Simulation summary

compound, symmetry, theory, r2SCAN resistivity of a square wire of width 8 nm at 300 K [micro-ohm cm]
Ti3W2NiCu3, I4mm, DFT-r2SCAN, 26.7